Calculated properties

WSi2 (space group I4/mmm), dissolved Ge, rich limits set by the pure elements or spontaneous vacancies, ignoring other compounds by optB86b-vdW on r2SCAN geometries (remark: the same calculation in r2SCAN missed its lab check; may not be converged with the cell's size; this route is in doubt) -> equilibrium activation energy Q for diffusion via Si vacancies in the W-rich limit, measured from its lowest-energy site 2.02 eV, equilibrium activation energy Q for diffusion via Si vacancies in the Si-rich limit, measured from its lowest-energy site 2.48 eV